Computed values

According to r2SCAN, orthorhombic NiCaGe in Pnma has a calculated density of 5.33 g/cc, a decomposition energy ΔE$_d$ (compound minus competing phases) of 47 meV/atom, a cohesive energy of 4.08 eV/atom and a DOS at E$_F$ of 0.63 per eV per atom. At the PBEsol level, orthorhombic La$_3$BN in Cmcm shows a calculated density of 6.87 g/cc and a DOS at E$_F$ of 0.98 per eV per atom. According to r²SCAN+rVV10, hexagonal NbInS$_2$ in P$\bar{6}$m2 has a calculated density of 5.72 g/cc, a decomposition energy ΔE$_d$ (compound minus competing phases) of 31 meV/atom, a cohesive energy of 4.92 eV/atom and a DOS at E$_F$ of 0.31 per eV per atom. At the r²SCAN+rVV10 level, tetragonal Na$_2$KCsTe$_2$ in P4mm shows a calculated density of 3.51 g/cc, a decomposition energy ΔE$_d$ (compound minus competing phases) of 22 meV/atom and a cohesive energy of 2.70 eV/atom. At the r²SCAN+rVV10 level, tetragonal germanium dioxide in P4$_2$/nmc shows a calculated density of 5.43 g/cc, a decomposition energy ΔE$_d$ (compound minus competing phases) of 211 meV/atom and a cohesive energy of 4.95 eV/atom. In experiments on GeO2 (rutile, P42/mnm), the density is 6.286 g/cm³ (293 K, X-ray). In experiments on GeO2 (tetragonal, P42/mnm), the cohesive energy is 4.9919 eV per atom (0 K). According to r²SCAN+rVV10, NaSbP2Se6 in P21 has a calculated density of 4.42 g/cc, a decomposition energy ΔE$_d$ (compound minus competing phases) of 13 meV/atom and a cohesive energy of 3.11 eV/atom. At the r²SCAN+D4 level, orthorhombic antimony oxybromide in Pnma shows a calculated density of 4.85 g/cc and a decomposition energy ΔE$_d$ (compound minus competing phases) of 21 meV/atom. At the r2SCAN level, tetragonal BiPtBa$_4$P in P4/mmm shows a calculated density of 6.22 g/cc, a decomposition energy ΔE$_d$ (compound minus competing phases) of 65 meV/atom and a cohesive energy of 3.85 eV/atom. According to r2SCAN, rhombohedral Zn$_3$CuTa$_2$ in R$\bar{3}$m has a calculated density of 12.05 g/cc, a cohesive energy of 4.15 eV/atom and a DOS at E$_F$ of 0.473 per eV per atom. According to r²SCAN+rVV10, orthorhombic Sn$_2$ZnAs$_3$ in Imm2 has a calculated density of 5.53 g/cc, a decomposition energy ΔE$_d$ (compound minus competing phases) of 95 meV/atom, a cohesive energy of 3.07 eV/atom and a DOS at E$_F$ of 0.19 per eV per atom. At the r²SCAN+rVV10 level, rhombohedral ordered RuSe$_{1.5}$S$_{0.5}$ in R$\bar{3}$ shows a calculated density of 7.71 g/cc, a decomposition energy ΔE$_d$ (compound minus competing phases) of 40 meV/atom and a cohesive energy of 4.65 eV/atom. According to r2SCAN, orthorhombic Be$_2$CuBS$_4$ in Pmn2$_1$ has a calculated density of 3.21 g/cc, a decomposition energy ΔE$_d$ (compound minus competing phases) of 5 meV/atom and a cohesive energy of 4.52 eV/atom. According to r2SCAN, sulvanite Cu3VS4 in P-43m has a calculated density of 3.95 g/cc, a decomposition energy ΔE$_d$ (compound minus competing phases) of -122 meV/atom and a cohesive energy of 4.24 eV/atom. When it is measured, the density is 3.86 g/cm³ (sulvanite). According to r²SCAN+rVV10, rhombohedral PbGeF$_6$ in R$\bar{3}$ has a calculated density of 6.67 g/cc, a decomposition energy ΔE$_d$ (compound minus competing phases) of -99 meV/atom and a cohesive energy of 4.29 eV/atom. According to r2SCAN, hexagonal Ru$_3$Y$_5$ in P6$_3$/mcm has a calculated density of 6.70 g/cc, a decomposition energy ΔE$_d$ (compound minus competing phases) of 36 meV/atom, a cohesive energy of 5.23 eV/atom and a DOS at E$_F$ of 0.66 per eV per atom. At the PBE level, orthorhombic FeAs$_2$P$_2$ in C222$_1$ shows a calculated density of 5.53 g/cc, a decomposition energy ΔE$_d$ (compound minus competing phases) of 160 meV/atom and a cohesive energy of 3.74 eV/atom.